Computed values

La3BiO3 (space group No. 12)
functional: DFT-PBEsol
ΔE_f: -2.81 eV/atom

Ti3Mo (space group No. 225)
functional: EAM (force field)
θ_D from elastic constants: 385.8 K
experiment: Ti0.75Mo0.25 (alloy, bcc (β), Im-3m): Debye temperature = 320 K (calorimetric, low-temperature specific heat)

ScHf5C6, (010) thin film, ~10 Å thick ({110} of the parent cubic lattice)
functional: DFT-r2SCAN
WF: 3.69 eV

CaMo2Ge2C (space group No. 123), N_{C} center, substitution level 1/4
functional: DFT-r2SCAN
unit cell dimension a: 4.180 Å
unit-cell parameter c: 5.673 Å
⟨d⟩ from the doped site to its 4 NNs: 2.087 Å
ΔV/V (per-atom volumes): -0.447 %

Mg4MnCd3S4Te4 (space group No. 8)
functional: PBEsol+DMFT
maximum dynamically screened moment of a d shell in the paramagnetic state: 4.832 Bohr magnetons
maximum instantaneous local moment of a d shell: 4.850 Bohr magnetons

Cs2PoI6 (space group Fm-3m), (111) surface, 6.8 Å film
functional: DFT-PBEsol
E_vac − E_VBM: 5.85 eV

Ti2Pd2GaBi (space group I-42d), (110) surface, 4.3 Å film
functional: optB88-vdW
E_vac − E_VBM: 4.21 eV

VNi(110) surface (space group No. 123), slab thickness = 8.8 Å
functional: DFT-PBEsol
surface energy: 2.99 J/m2